Calculated properties

| formula | case | functional | remark | result |
|---|---|---|---|---|
| gas-phase dissociation Mo(CO)3(CNMe)⁺ → Mo(CO)2(CNMe)⁺ + CO | CNMe: methyl isocyanide | ωB97M-V//ωB97X-D3(BJ) | not checked against measurements; far from the other functionals; a ground state's spin is unsure | energy change on dissociation at 0 K 1.41 eV |
| H2O(a) + Cl(a) → HCl(a) + OH(a) on NiSi2(111) (Si-terminated) | - | harmonic transition-state theory on RPBE//rev-vdW-DF2 | - | base-10 logarithm of the per-site reverse rate constant in s⁻¹ at 300 °C and unit coverages 9.9 |
| electron-impact dissociative attachment of RuO2(OH) gas forming RuO(OH) and O⁻ | - | B2GP-PLYP-D3(BJ)//ωB97X-D3(BJ) | not checked against measurements; a ground state's spin is unsure | reaction threshold energy from thermochemistry at 0 K 3.69 eV |
| gaseous MoCp(NH2) | name: amido(cyclopentadienyl)molybdenum | B2GP-PLYP-D3(BJ)//ωB97X-D3(BJ) | not checked against measurements | vertical ionization potential 6.19 eV; adiabatic ionisation energy 6.02 eV |